{"compound": "the reaction Ru(Me-amd)2(CO)2* → Ru(CH3NC(CH3)NCH2)(Me-amd)(CO)2* + H* on Al-terminated RuAl(100) precovered with 14.9 Al per nm²", "system": "1.61 nm² cell, Me-amd: N,N'-dimethylacetamidinate", "method": "harmonic transition-state theory on rev-vdW-DF2", "remark": "this method missed its lab check on clean surfaces' barriers; the surface itself rearranges; the layer is metastable; may be too fast, as any rise to the separated fragments isn't counted", "log10 kf(200 °C) in s⁻¹": -1.3, "log10 kf(300 °C) in s⁻¹": 1.2, "log10 kf(400 °C) in s⁻¹": 3.0, "log10 of the reactive sticking coefficient at 300 °C": -2.5}
{"compound": "Hf-doped Σ5 (001) twist grain boundary in bcc Mo", "system": "solute coverage of one atom per 0.99 nm²", "method": "DFT (r2SCAN)", "remark": "this method missed its lab check", "E_seg at the most favorable segregation site, relative to a substitutional site in bulk Mo (negative if bound) [eV]": -0.47}
{"compound": "amorphous indium gallium zinc oxide with an atomic ratio of In:Ga:Zn = 2:3:1", "system": "O atom (bonded to 1 In, 1 Ga and 2 Zn at 1.84 to 2.37 Å), pristine, quenched model 6", "method": "DFT (r2SCAN)", "remark": "such values missed their lab check; a learned potential made the glass", "NQCC C_Q for ¹⁷O [MHz]": -2.91, "quadrupolar asymmetry parameter ηQ": 0.67}
{"compound": "bixbyite yttrium oxide", "system": "vacancy–Ge defect pair (V(Y)–Ge(Y)), ground-state structure at each charge state q", "method": "DFT (r2SCAN)", "remark": "not checked against measurements", "minimum principal component of the elastic dipole tensor, charge state -2, Fermi level at the valence band maximum (positive for expansion) [eV]": -8.0, "intermediate principal component of the defect elastic dipole in charge state -2, Fermi energy at the valence-band maximum, positive for a defect that expands the host [eV]": 3.8, "highest principal component of the elastic dipole tensor, P_max (charge state -2, Fermi level at the valence band maximum, positive for expansion of the host) [eV]": 15.9}
{"compound": "loss of one H atom from adsorbed HCHO to the Ru(0001) surface, leaving HCO* and H*, at a C2H5 precoverage of 5.9 per nm²", "system": "lateral cell area: 1.02 nm²", "method": "r2SCAN+rVV10//rev-vdW-DF2", "remark": "the same calculation in rev-vdW-DF2 missed its lab check on clean surfaces' barriers; the layer rearranges into a higher form than its reference, and a lower one may exist; an adsorbed state may be short-lived", "reverse barrier referenced to the products adsorbed separately [eV]": 0.63}
{"compound": "S substituted for the threefold-coordinated N of a dangling bond backed by three Ga, near the interface of Si3N4 with the polar faces of GaN", "system": "1.0 Å from the Si3N4/N-face GaN(000-1) interface (interface 2), on the GaN side", "method": "hybrid DFT (HSE06)", "remark": "one site in one model; shallow levels aren't counted; the carrier is trapped on other atoms nearby", "stable charge state q at EF = EV (GaN) [e]": 1, "thermodynamically stable charge state at EF = E_CBM in GaN [e]": 0.00}
{"compound": "a-InZnO (In:Zn = 1:1)", "system": "O atom (bonded to 2 In and 1 Zn; 3.37 Å from the defect) at an O vacancy with one H 3.6 Å away (charge -1; as H on metal; the missing O was bonded to 1 In and 3 Zn; the metals nearest to the vacant site are In at 2.0 Å, Zn at 2.1 Å, In at 2.4 Å, In at 2.6 Å and Zn at 3.1 Å)", "method": "DFT (r2SCAN)", "remark": "not checked against measurements; a learned potential made the glass; it may ionize in a larger cell; metals trap two of the electrons, and in HSE06 such forms are almost never as stable as charge +1; without the cell's charged background, about 0.2 eV higher per unit of positive charge; with the core hole its sign may differ", "initial-state contribution to the O 1s binding energy shift from the average over O atoms in the defect-free film [eV]": -0.49, "initial-state O 1s core-level shift (CLS) from the same atom's binding energy in the pristine structure [eV]": 0.15}
{"compound": "sapphire (alumina)", "system": "Ni interstitial defect (Ni(i)), charge -1, spin 1/2, about C1 symmetry, nucleus: O with 4 Al at 1.81 to 2.01 Å and 1 Ni at 2.22 Å, 2.22 Å from the atom with the most spin", "method": "PBEsol on HSE06 geometries", "remark": "this charge is never the stable one", "¹⁷O A_iso [MHz]": -165, "anisotropic ¹⁷O hyperfine coupling constant b (A∥ = a + 2b) [MHz]": -8.58, "nuclear quadrupole coupling constant of ¹⁷O [MHz]": 1.31, "net spin within the atom's Voronoi cell [electrons]": 0.071}
{"compound": "Al(111) (clean surface)", "system": "B atom (in B2H5; bonded to 3 H and B, and to Al of the surface) of the adsorbed product of the step B2H6 → H* + B2H5* (B2H6 dissociates at its B-H bond), at a coverage of 0.91/nm²", "method": "PBEsol ΔSCF on r2SCAN+rVV10 geometries", "remark": "its lab check passed, but had no case like this; the product may have lower forms", "binding energy of the B 1s photoemission line (zero at the Fermi level, calibrated using one measured line) [eV]": 189.40}
{"compound": "aqueous PAA oxidation of the Si-C bond of SiF3-CH2SiH3, cluster model of SiC or SiCO", "system": "explicit solvation by 3 extra waters, 1 molar etchant, oxidation in more than one elementary step", "method": "LC-ωPBE-D3(BJ)/SMD//B3LYP-D4", "remark": "this method missed its lab check", "Gibbs free energy of activation ΔG‡ at 25 °C for the greatest climb from the reactants or any previously reached minimum [kJ/mol]": 147.3, "log10 of the Eyring rate constant per bond (s⁻¹) at 25 °C and 1 M etchant": -13.0}
{"compound": "amorphous indium gallium zinc oxide with an atomic ratio of In:Ga:Zn = 1:1:2", "system": "O atom (bonded to 1 Ga and 2 Zn; 3.21 Å from the defect) at an O vacancy holding one H (charge +1; as H on metal; the missing O was bonded to 2 Ga and 1 Zn; nearest metals Ga at 1.8 Å, Zn at 2.2 Å, Ga at 2.9 Å, Zn at 3.1 Å and Zn at 3.2 Å)", "method": "DFT (r2SCAN)", "remark": "such values missed their lab check; a learned potential made the glass; includes a lasting rearrangement of the glass", "NQCC C_Q for ¹⁷O [MHz]": 4.55, "quadrupolar asymmetry parameter ηQ": 0.34}
{"compound": "the gas-phase protolysis BCl(NH2)2 + NH3 → B(NH2)3 + HCl", "method": "transition-state theory with Eckart tunneling on r2SCAN-D4//ωB97X-D3(BJ)", "remark": "the same calculation in ωB97M-V missed its lab check on rates", "decadic logarithm of the reaction rate constant in cm³ per molecule per second at 100 °C in the high-pressure limit": -18.9, "decadic logarithm of the reaction rate constant in cm³ per molecule per second at 200 °C in the high-pressure limit": -17.7, "decadic logarithm of the reaction rate constant in cm³ per molecule per second at 300 °C in the high-pressure limit": -16.9, "decadic logarithm of the reaction rate constant in cm³ per molecule per second at 400 °C in the high-pressure limit": -16.4}
{"compound": "β-gallium oxide", "space_group": "No. 12", "system": "vacancy–Be defect pair (V(O)–Be(Ga)), charge state -1, O site with 3 Ga neighbours at 1.84–1.94 Å and Ga site with 6 O neighbours at 1.94–2.07 Å", "method": "DFT (r2SCAN)", "remark": "the vacancy's electrons may be shared out unevenly", "Bader effective charge of an individual Ga atom at a distance of 3.5 Å from the defect center [e]": 1.91, "Bader effective charge of an individual Ga atom at a distance of 3.6 Å from the defect center [e]": 1.91, "q_Bader(O) averaged over 2 atoms 3.7 Å from the defect center [e]": -1.30, "Bader effective charge of an individual O atom at a distance of 3.9 Å from the defect center [e]": -1.31, "Bader effective charge of an individual Ga atom at a distance of 4.0 Å from the defect center [e]": 1.89, "q_Bader(O) averaged over 2 atoms 4.1 Å from the defect center [e]": -1.31}
{"compound": "TS of the protolysis SiHFI2(g) + HF(g) → SiF2I2(g) + H2(g)", "system": "on the singlet surface", "method": "ωB97X-D3(BJ)", "breaking Si–H bond length [Å]": 1.67, "Si–H Mayer BO (bond being broken)": 0.53, "breaking H–F bond length [Å]": 1.19, "H–F Mayer BO (bond being broken)": 0.37, "forming Si–F bond length [Å]": 1.92, "MBO of the forming Si–F bond": 0.59}
{"compound": "wurtzite AlN(0001) capacitor with short-circuited Pt(111) electrodes", "system": "8 cation planes thick, fcc Pt strained to fit the film, abrupt single-domain model, with 1/3 N added for each outermost cation at its top interface", "method": "RPBE on r2SCAN+rVV10 geometries", "remark": "not checked against measurements; an electrode reconstructed; such voltages were far off in lab checks, mostly with the wrong sign", "top-minus-bottom electron barrier asymmetry at D = 0, expressed as a voltage [V]": -0.64}
{"compound": "dissociation of adsorbed PtCl2(CO)2 into adsorbed PtCl(CO)2 and adsorbed Cl on the Si-terminated (011) surface of PtSi (b < a < c setting) precovered with 15.8 Si per nm²", "system": "lateral cell area: 1.58 nm²", "method": "rev-vdW-DF2", "remark": "this method missed its lab check on clean surfaces' barriers; the surface itself rearranges; an adsorbed state may be short-lived; the barrier may be too high, as the path starts above the reactants' lowest state; the saddle has no imaginary mode on a rigid slab; the search may have missed a lower arrangement of the layer; the saddle is mainly another motion than the bond's breaking", "activation energy from the adsorbed reactant [eV]": 0.39}